Computed values

Q: What does r²SCAN+U give for monoclinic MgTiW(PO4)3 [Cc]?
A: The stiffness matrix element C44 is 44.1 GPa, the stiffness matrix element C55 is 34.1 GPa, the stiffness matrix element C66 is 51.5 GPa, the stiffness matrix element C15 is 4.8 GPa, the stiffness matrix element C25 is 11.0 GPa and the stiffness matrix element C35 is 19.4 GPa.

Task: estimate the r2SCAN meta-GGA result for orthorhombic MgZnZrO4 [Imma].
Answer: electron DOS effective mass 0.50 mₑ, Nc at 300 K 8.9e+18 cm^-3, energy separation to the next conduction band 0.68 eV, effective hole mass 2.4 mₑ, density-of-states mass md* for holes 8.0 mₑ and effective density of states in the valence band at 300 K 5.7e+20 cm^-3